Calculated properties

Within r²SCAN, Sr2In7 (P-3m1, #164) is found to have a theoretical energy band gap of 0.00 eV. Within r²SCAN, SrSn (Pnma) is found to have a Re ε_r at 633 nm wavelength of 17 and an imaginary part of the dielectric constant at a wavelength of 633 nm of 20. K3Sb4O10(BO3) (P-1, #2) was studied in r²SCAN, where its hydrostatic pressure coefficient of the energy gap equals 80.1 meV/GPa, its theoretical V(dE_g/dV) equals -6.42 eV, its theoretical dE_g^dir/d ln V equals -6.86 eV and its K equals 80.2 GPa. Within r²SCAN, BaSr2In3 (P4/mmm, #123) is found to have a volume-normalised absorption cross-section of a small spherical particle in water over 400–700 nm of 30 μm²/μm³ and a volume-normalised absorption cross-section of a small spherical particle in water over 700–1350 nm of 7.1 μm²/μm³. Within r²SCAN, La2NbIr4Ge3 (P-4m2) is found to have a plasma frequency ω_p of 2.19 eV, a r.m.s. Fermi speed of 2.04 ×10⁵ m/s, a resistivity–mean free path product (ρλ) of 28.0 ×10⁻¹⁶ Ω m², a lowest plasma frequency ω_p of 1.18 eV, a max. plasma freq. of 2.55 eV and a ρ_0λ along the best axis of 22.2 ×10⁻¹⁶ Ω m². Ca2Rh2In (C2/c, #15) was studied in r²SCAN, where its colour parameter L* equals 78, its CIELAB a* equals -1, its CIE 1976 b* coordinate equals 0.00 and its metric chroma C*_ab equals 1. Within HSE, AgBiF5 (C2/c, #15) is found to have a theoretical direct gap E_g^dir of 2.23 eV and a theoretical fundamental gap including spin–orbit effects of 2.13 eV. Within r²SCAN, Zr2Si2TeS (P4mm, #99) is found to have an optical reflectivity R at 450 nm of 42 %, an optical reflectivity R at 550 nm of 40 %, an optical reflectivity R at 633 nm of 41 % and an optical reflectivity R at 650 nm of 41 %. SrPdCu (P-6m2) was studied in r²SCAN, where its plasma frequency ω_p equals 5.03 eV, its r.m.s. Fermi speed equals 8.20 ×10⁵ m/s, its resistivity–mean free path product (ρλ) equals 16.0 ×10⁻¹⁶ Ω m², its lowest plasma frequency ω_p equals 3.66 eV, its max. plasma freq. equals 5.60 eV and its ρ_0λ along the best axis equals 12.6 ×10⁻¹⁶ Ω m². Within r²SCAN, WIr2Al8 (Immm) is found to have a shear modulus of 101 GPa, a modulus of elasticity of 252 GPa, a Poisson's coefficient ν of 0.24, a calculated density of 7.85 g/cc, a K of 163 GPa and an A^U of 0.20. Y4SnBi2 (I-42d, #122) was studied in r2SCAN+rVV10, where its Y magnetic moment equals 0.25 μB, its Sn magnetic moment equals -0.07 μB and its Bi magnetic moment equals -0.05 μB. Within r²SCAN, Zr6OS (R-3, #148) is found to have a NN Zr–O separation of 2.27 Å and a NN Zr–S separation of 2.48 Å.